amorphous In-Zn oxide (In:Zn = 2:1), O atom (of a hydroxyl; neighbours In at 2.21 Å (which has 6 O), In at 2.30 Å (5 O), In at 2.37 Å (6 O); H at 0.970 Å; 0.97 Å from the defect) at interstitial H (charge +1; as a hydroxyl; nearest metals In at 2.6 Å, In at 2.6 Å, In at 2.9 Å, In at 3.4 Å and In at 3.5 Å)
functional: LAK with a full core hole on r²SCAN geometries
remark: such values missed their lab check; a learned potential made the glass
defect-induced shift of the same atom's O K-edge onset: 2.11 eV
centre-of-gravity shift of the O K-edge absorption spectrum with respect to the same atom in the defect-free cell: 0.87 eV

a-InZnO (In:Zn = 1:2), O atom (neighbours Zn at 2.00 Å (which has 4 O), In at 2.12 Å (5 O), In at 2.17 Å (5 O), In at 2.42 Å (6 O); 2.68 Å from the defect) at an O vacancy (charge +2; the missing O was bonded to 2 In and 2 Zn; nearest metals Zn at 2.2 Å, Zn at 2.7 Å, In at 2.8 Å, In at 3.0 Å and Zn at 3.1 Å)
functional: r²SCAN with a full core hole
remark: such values missed their lab check; a learned potential made the glass
defect-induced shift of the same atom's O K-edge onset: 0.12 eV
centre-of-gravity shift of the O K-edge absorption spectrum with respect to the same atom in the defect-free cell: 0.09 eV

amorphous 2:1:3 indium-gallium-zinc oxide, O atom (neighbours Zn at 1.90 Å (which has 2 O), Zn at 1.96 Å (4 O), Zn at 2.03 Å (5 O), Zn at 2.08 Å (4 O); 2.83 Å from the defect) at an O vacancy (charge 0; the missing O was bonded to 1 In and 2 Zn; nearest metals Zn at 1.2 Å, In at 1.8 Å, Zn at 2.5 Å, Zn at 3.3 Å and Zn at 3.3 Å)
functional: LAK with a full core hole on r²SCAN geometries
remark: such values missed their lab check; a learned potential made the glass
defect-induced shift of the same atom's O K-edge onset: -0.40 eV
centre-of-gravity shift of the O K-edge absorption spectrum with respect to the same atom in the defect-free cell: 0.00 eV

amorphous InGaZnO₄ with a low mass density of 4.75 g cm⁻³, O atom (neighbours Ga at 1.83 Å (which has 3 O), In at 2.03 Å (5 O), Zn at 2.10 Å (4 O); 3.14 Å from the defect) at an O vacancy (charge 0; the missing O was bonded to 1 In, 1 Ga and 1 Zn; nearest metals In at 1.6 Å, Ga at 1.7 Å, Zn at 1.8 Å, In at 3.7 Å and Zn at 4.0 Å)
functional: LAK with a full core hole on r²SCAN geometries
remark: such values missed their lab check; a learned potential made the glass
defect-induced shift of the same atom's O K-edge onset: -0.58 eV
centre-of-gravity shift of the O K-edge absorption spectrum with respect to the same atom in the defect-free cell: 0.13 eV

a-InGaO (In:Ga = 1:1), O atom (neighbours Ga at 1.90 Å (which has 4 O), Ga at 1.94 Å (4 O), Ga at 2.03 Å (6 O), In at 2.38 Å (6 O); 3.9 Å from the defect) at an O vacancy (charge +2; the missing O was bonded to 3 Ga; nearest metals Ga at 2.2 Å, Ga at 2.2 Å, Ga at 2.8 Å, Ga at 2.9 Å and Ga at 3.5 Å)
functional: r²SCAN with half a core hole
remark: such values missed their lab check; a learned potential made the glass
defect-induced shift of the same atom's O K-edge onset: 0.38 eV
centre-of-gravity shift of the O K-edge absorption spectrum with respect to the same atom in the defect-free cell: -0.19 eV

a-Ga₂O₃, O atom (neighbours Ga at 1.83 Å (which has 4 O), Ga at 1.89 Å (5 O), Ga at 2.14 Å (5 O); 1.59 Å from the defect) at an O vacancy (charge +2; the missing O was bonded to 3 Ga; nearest metals Ga at 1.4 Å, Ga at 2.0 Å, Ga at 2.3 Å, Ga at 2.7 Å and Ga at 3.3 Å)
functional: LAK with a full core hole on r²SCAN geometries
remark: such values missed their lab check; a learned potential made the glass
defect-induced shift of the same atom's O K-edge onset: -1.00 eV
centre-of-gravity shift of the O K-edge absorption spectrum with respect to the same atom in the defect-free cell: -0.03 eV

a-GaZnO (Ga:Zn = 2:1), O atom (of a hydroxyl; neighbours Zn at 2.03 Å (which has 4 O), Ga at 2.09 Å (5 O), Zn at 2.09 Å (4 O); H at 0.973 Å; 0.97 Å from the defect) at interstitial H (charge +1; as a hydroxyl; nearest metals Ga at 2.3 Å, Zn at 2.5 Å, Zn at 2.5 Å, Ga at 2.9 Å and Ga at 3.1 Å)
functional: LAK with a full core hole on r²SCAN geometries
remark: such values missed their lab check; a learned potential made the glass
defect-induced shift of the same atom's O K-edge onset: 1.44 eV
centre-of-gravity shift of the O K-edge absorption spectrum with respect to the same atom in the defect-free cell: 0.67 eV

a-InZnO (In:Zn = 5:1), O atom (of a hydroxyl; neighbours Zn at 2.17 Å (which has 5 O), In at 2.19 Å (5 O), In at 2.34 Å (6 O); H at 0.969 Å; 0.97 Å from the defect) at interstitial H (charge +1; as a hydroxyl; nearest metals Zn at 2.5 Å, In at 2.6 Å, In at 2.6 Å, In at 3.0 Å and Zn at 3.2 Å)
functional: LAK with a full core hole on r²SCAN geometries
remark: such values missed their lab check; a learned potential made the glass
defect-induced shift of the same atom's O K-edge onset: 1.58 eV
centre-of-gravity shift of the O K-edge absorption spectrum with respect to the same atom in the defect-free cell: 0.72 eV

amorphous In-Ga-Zn oxide (In:Ga:Zn = 2:3:1), O atom (neighbours Ga at 1.84 Å (which has 4 O), Ga at 1.91 Å (5 O), In at 2.22 Å (5 O); 2.49 Å from the defect) at an O vacancy (charge 0; the missing O was bonded to 1 In and 2 Ga; nearest metals Ga at 1.5 Å, In at 1.9 Å, Ga at 2.4 Å, Ga at 3.3 Å and Ga at 3.7 Å)
functional: r²SCAN with a full core hole
remark: such values missed their lab check; a learned potential made the glass
defect-induced shift of the same atom's O K-edge onset: -0.27 eV
centre-of-gravity shift of the O K-edge absorption spectrum with respect to the same atom in the defect-free cell: -0.18 eV

a-GaZnO (Ga:Zn = 1:1), O atom (neighbours Ga at 1.85 Å (which has 4 O), Ga at 1.91 Å (4 O), Zn at 2.11 Å (4 O); 1.55 Å from the defect) at an O vacancy (charge +2; the missing O was bonded to 2 Ga and 2 Zn; nearest metals Ga at 1.8 Å, Ga at 2.0 Å, Zn at 2.1 Å, Zn at 2.6 Å and Zn at 3.4 Å)
functional: r²SCAN with a full core hole
remark: such values missed their lab check; a learned potential made the glass
defect-induced shift of the same atom's O K-edge onset: 0.25 eV
centre-of-gravity shift of the O K-edge absorption spectrum with respect to the same atom in the defect-free cell: -0.34 eV

amorphous 1:1:2 indium-gallium-zinc oxide, O atom (of a hydroxyl; neighbours Zn at 2.10 Å (which has 4 O), In at 2.18 Å (6 O), In at 2.35 Å (5 O); H at 0.996 Å; 1.0 Å from the defect) at interstitial H (charge +1; as a hydroxyl; nearest metals Zn at 2.2 Å, Zn at 2.5 Å, In at 2.6 Å, In at 2.8 Å and In at 2.8 Å)
functional: r²SCAN with a full core hole
remark: such values missed their lab check; a learned potential made the glass
defect-induced shift of the same atom's O K-edge onset: 1.70 eV
centre-of-gravity shift of the O K-edge absorption spectrum with respect to the same atom in the defect-free cell: 0.82 eV

amorphous In-Ga-Zn oxide (In:Ga:Zn = 2:1:1), O atom (neighbours Ga at 1.97 Å (which has 4 O), Ga at 1.99 Å (4 O), Zn at 2.11 Å (4 O), In at 2.30 Å (6 O); 2.21 Å from the defect) at an O vacancy (charge +2; the missing O was bonded to 1 In, 1 Ga and 1 Zn; nearest metals Ga at 2.1 Å, Zn at 2.1 Å, In at 2.3 Å, In at 3.7 Å and In at 3.8 Å)
functional: r²SCAN with half a core hole
remark: such values missed their lab check; a learned potential made the glass
defect-induced shift of the same atom's O K-edge onset: 0.30 eV
centre-of-gravity shift of the O K-edge absorption spectrum with respect to the same atom in the defect-free cell: -0.07 eV

amorphous 4:2:3 indium-gallium-zinc oxide, O atom (of a hydroxyl; neighbours Ga at 1.89 Å (which has 5 O), Zn at 1.93 Å (4 O); H at 0.995 Å; 0.99 Å from the defect) at interstitial H (charge +1; as a hydroxyl; nearest metals Ga at 2.3 Å, Zn at 2.4 Å, Ga at 2.8 Å, In at 3.1 Å and Zn at 3.2 Å)
functional: r²SCAN with a full core hole
remark: such values missed their lab check; a learned potential made the glass
defect-induced shift of the same atom's O K-edge onset: 1.30 eV
centre-of-gravity shift of the O K-edge absorption spectrum with respect to the same atom in the defect-free cell: 0.70 eV

a-GaZnO (Ga:Zn = 5:1), O atom (of a hydroxyl; neighbours Ga at 1.86 Å (which has 5 O), Ga at 1.94 Å (5 O); H at 0.997 Å; 1.0 Å from the defect) at interstitial H (charge +1; as a hydroxyl; nearest metals Ga at 2.3 Å, Ga at 2.3 Å, Ga at 2.5 Å, Ga at 3.3 Å and Ga at 3.3 Å)
functional: LAK with a full core hole on r²SCAN geometries
remark: such values missed their lab check; a learned potential made the glass
defect-induced shift of the same atom's O K-edge onset: 1.70 eV
centre-of-gravity shift of the O K-edge absorption spectrum with respect to the same atom in the defect-free cell: 1.17 eV

a-InZnO (In:Zn = 1:5), O atom (neighbours Zn at 1.96 Å (which has 4 O), Zn at 2.01 Å (4 O), Zn at 2.04 Å (4 O), In at 2.17 Å (3 O); 2.91 Å from the defect) at an O vacancy (charge 0; the missing O was bonded to 2 In and 2 Zn; nearest metals In at 1.7 Å, Zn at 1.9 Å, Zn at 2.1 Å, In at 2.9 Å and Zn at 3.2 Å)
functional: r²SCAN with half a core hole
remark: such values missed their lab check; a learned potential made the glass; it may ionize in a larger cell
defect-induced shift of the same atom's O K-edge onset: -0.43 eV
centre-of-gravity shift of the O K-edge absorption spectrum with respect to the same atom in the defect-free cell: 0.03 eV

amorphous 1:3:6 indium-gallium-zinc oxide, O atom (neighbours Zn at 1.98 Å (which has 4 O), Zn at 1.99 Å (4 O), Zn at 2.01 Å (4 O), In at 2.18 Å (3 O); 1.54 Å from the defect) at an O vacancy (charge 0; the missing O was bonded to 1 In, 1 Ga and 2 Zn; nearest metals In at 1.6 Å, Ga at 1.9 Å, Zn at 2.1 Å, Zn at 2.1 Å and Zn at 3.5 Å)
functional: LAK with a full core hole on r²SCAN geometries
remark: such values missed their lab check; a learned potential made the glass
defect-induced shift of the same atom's O K-edge onset: -0.13 eV
centre-of-gravity shift of the O K-edge absorption spectrum with respect to the same atom in the defect-free cell: -0.13 eV